With DFT (PBEsol), we obtain for Lu2ScAlO6 in R-3 (+2.25% shear strain between [1-100] and [0001]) a mean NN distance of 1.977 Å, a shortest center-to-vertex distance in the O coordination polyhedron of 1.892 Å and a distance from oxygen to the furthest atom in its first coordination sphere of 2.402 Å.